Computed values

r2SCAN meta-GGA predicts that a free-standing (100) nanofilm (thickness 1.22 nm) of intermetallic PtAl (space group P2_13, #198) (10 atomic layers, mixed Al/Pt termination on both faces with the cut 0.92 Å above the next Al/Pt layer, ordered H adlayer of 4.2 atoms/nm² on the top face, 300 K, current along the less conductive in-plane <100> axis, projected onto atomic spheres) has a G_ads/G_total (ballistic, adsorbed H) of 0.9 %, a relative contribution of atomic layer 1 from the top (aluminum and platinum) to the ballistic conductance of 10.8 %, a relative contribution of atomic layer 2 from the top (aluminum and platinum) to the ballistic conductance of 12.1 %, a relative contribution of atomic layer 3 from the top (aluminum and platinum) to the ballistic conductance of 8.9 %, a relative contribution of atomic layer 4 from the top (aluminum and platinum) to the ballistic conductance of 10.0 % and a relative contribution of atomic layer 5 from the top (aluminum and platinum) to the ballistic conductance of 8.1 %.